HSE06 at r2SCAN's lattice predicts that N on Si's site next to a vacancy of Si in diamond cubic Si in Fd-3m (charge +1, C3v symmetry) has a ⟨d(N–Si)⟩ (defect N, 3 neighbors, 64-site cell, 1 k-point) of 1.834 angstrom.